Crystal, Symmetry, Case, Method, Remark, Result
Al₂Ir₃Mn, P4/mmm, -, DFT-PBEsol, not the ground state, mean density of states in a window of roughly ±0.2 eV centred on EF 0.401 states/eV per atom; spin polarisation in the vicinity of the Fermi level 81.62 %; highest spin magnetic moment among all atomic sites 3.551 μ_B; magnetocrystalline anisotropy per atom (positive favours an easy axis over an easy plane) -0.574 meV per atom; magnetocrystalline anisotropy energy per unit volume (positive values favor an easy axis) -6.821 MJ/m³
PdCaSi₂Ge, I4mm, in the CaPdGa₂Ge lattice, optB86b-vdW, -, mean density of states in a window of roughly ±0.2 eV centred on EF 0.223 states/eV per atom
AuMgBa, P-62m, -1.5% uniaxial deformation along [11-20], TM, "doubtful: the cells may differ in a second way, such as a distortion that only some of them made, so their differences needn't come from the stated change", mean density of states in a window of roughly ±0.2 eV centred on EF 0.744 states/eV per atom
Sn₆Au₃Pd, P3m1, (0001)-plane biaxial strain: -1.6%, DFT-r2SCAN, "doubtful: the average over energy may be far from the value at the Fermi level itself, and can even change the other way", mean density of states in a window of roughly ±0.2 eV centred on EF 0.403 states/eV per atom
rutile-type IrO₂, -, -, DFT-PBEsol, -, mean density of states in a window of roughly ±0.2 eV centred on EF 0.468 states/eV per atom
InAu, P2₁/m, -, DFT-r2SCAN, -, mean density of states in a window of roughly ±0.2 eV centred on EF 0.269 states/eV per atom; average electron speed at the Fermi level 11.78 10⁵ m/s
W₄V₅, P-3m1, -, DFT (LDA), -, mean density of states in a window of roughly ±0.2 eV centred on EF 0.958 states/eV per atom
VGe₂, P6₂22, (0001)-plane biaxial strain: -1%, DFT-r2SCAN, "doubtful: the average over energy may be far from the value at the Fermi level itself, and can even change the other way", mean density of states in a window of roughly ±0.2 eV centred on EF 0.590 states/eV per atom
MoN, P63/mmc, +2.4% uniaxial strain along [1-100], DFT-r2SCAN, -, mean density of states in a window of roughly ±0.2 eV centred on EF 0.370 states/eV per atom; ΔE vs. the undeformed cell 9.187 meV per atom; σ_uniaxial (tensile > 0) 12.05 GPa
RuPt, R-3m, -, OFR2, -, mean density of states in a window of roughly ±0.2 eV centred on EF 1.395 states/eV per atom; average electron speed at the Fermi level 4.384 10⁵ m/s
Ga₂Nb₂Fe, P4/mbm, -, DFT-PBEsol, -, mean density of states in a window of roughly ±0.2 eV centred on EF 0.602 states/eV per atom; spin polarisation in the vicinity of the Fermi level 14.83 %; highest spin magnetic moment among all atomic sites 2.056 μ_B
Ga₂HgRhSr, P4/mmm, -, WC, -, mean density of states in a window of roughly ±0.2 eV centred on EF 0.558 states/eV per atom
Nb₇V₃, C2/m, -, DFT-HSE06, -, mean density of states in a window of roughly ±0.2 eV centred on EF 1.071 states/eV per atom
GaB₂N₂Sb, Fmm2, -, vdW-DF2, -, mean density of states in a window of roughly ±0.2 eV centred on EF 0.211 states/eV per atom
LiFeP, P4/nmm, at 1.5 GPa, BLYP, -, mean density of states in a window of roughly ±0.2 eV centred on EF 0.490 states/eV per atom
WNb₆, R-3, -, TM, -, mean density of states in a window of roughly ±0.2 eV centred on EF 1.224 states/eV per atom
W₆Mo, C2/m, -, DFT-PBEsol, -, mean density of states in a window of roughly ±0.2 eV centred on EF 0.487 states/eV per atom
SnRh₂Ba, P6₃/mmc, -, DFT-PBEsol, -, mean density of states in a window of roughly ±0.2 eV centred on EF 0.674 states/eV per atom; relative total energy (R-3m phase taken as zero) 5.38 meV per atom
PbInSb, P6₃mc, (0001)-plane biaxial strain: +1.5%, r2SCAN+rVV10, doubtful, mean density of states in a window of roughly ±0.2 eV centred on EF 0.363 states/eV per atom
MgTiCdGa, Pmmm, -, DFT-PBEsol, -, mean density of states in a window of roughly ±0.2 eV centred on EF 0.478 states/eV per atom; average electron speed at the Fermi level 4.232 10⁵ m/s
Ni₂IrWGe₂, P4mm, -, DFT-PBEsol, -, mean density of states in a window of roughly ±0.2 eV centred on EF 0.729 states/eV per atom
Al₅CuAg₂, Cmmm, -, rev-vdW-DF2, -, mean density of states in a window of roughly ±0.2 eV centred on EF 0.328 states/eV per atom
TiMo2, Fd-3m, -, LAK, -, mean density of states in a window of roughly ±0.2 eV centred on EF 0.507 states/eV per atom
B19 PtMo, -, -, HSEsol, -, mean density of states in a window of roughly ±0.2 eV centred on EF 0.424 states/eV per atom; average electron speed at the Fermi level 5.485 10⁵ m/s